Simulation summary

Formula  Case  Theory  Remark  Result
bare W(110)  reaction Ru(dmbd)(CO)3 → Ru(dmbd)(CO)2* + CO* (dissociative adsorption; dmbd = 2,3-dimethylbutadiene), 1.13 nm² cell  r2SCAN+rVV10  -  R(Ru-C) in the transition-state geometry, bond broken 2.79 angstrom; lower limit of the transition-state imaginary frequency 113 cm^-1
clean TiN(100)  reaction Ru(EtCp)(dmpd) → Ru(dmpd)* + EtCp* (Ru(EtCp)(dmpd) = (2,4-dimethylpentadienyl)(ethylcyclopentadienyl)ruthenium), A = 1.16 nm² per cell  r2SCAN+rVV10  crowded by its periodic images  Ru-C interatomic distance at the TS geometry (min. of 5 bonds broken in the reaction) 2.16 angstrom; longest ruthenium–carbon distance in the transition state among the 5 such bonds broken in the reaction 3.58 angstrom; TS imaginary frequency (lower bound) 47 cm^-1
bare C54-TiSi2(001)  reaction Ru(dmpd)2 → Ru(dmpd)* + dmpd* (with further changes of bonds; Ru(dmpd)2 = bis(2,4-dimethylpentadienyl)ruthenium), 1.57 nm² cell  r2SCAN+rVV10  other bonds change too; the saddle may be that of another motion; the slab has a lower form  Ru-C interatomic distance at the TS geometry (min. of 5 bonds broken in the reaction) 3.30 angstrom; longest ruthenium–carbon distance in the transition state among the 5 such bonds broken in the reaction 4.86 angstrom; TS imaginary frequency (lower bound) 45 cm^-1